At the hybrid DFT (HSE06) level, MnFeNi10 (C2/m) shows a density of states within about 0.4 eV of the Fermi level of 0.221 states/eV per atom, a spin polarisation near the Fermi level of 3.78 % and a largest spin moment on one atom of 4.010 μB.
At the r2SCAN+rVV10 level, NbWRuNi (P-1) shows a density of states within about 0.4 eV of the Fermi level of 0.707 states/eV per atom.